r²SCAN predicts that ordered Sn0.5Ge0.5Se2 in C2/m, #12 (remark: doubtful: it includes the strain energy of another functional's geometry) has a formation energy of -0.26 eV atom⁻¹.